Formula, Space group, Case, Functional, Result
Y₂C₃N₆, P-1, "Cr_Y, 1-in-6 replacement", r²SCAN, unit cell dimension a 3.668 Å; b 5.180 Å; unit-cell edge length c 7.467 Å; average distance from the dopant site to its 7 nearest neighbors 2.236 Å; change in cell volume per atom -2.956 %
Rh3Co7, P-6m2, "Zn substituting for Co (site 3 of 4), 4.76% Zn", GGA-PBEsol, unit cell dimension a 2.573 Å; unit-cell edge length c 20.37 Å; average distance from the dopant site to its 12 nearest neighbors 2.563 Å; change in cell volume per atom 0.587 %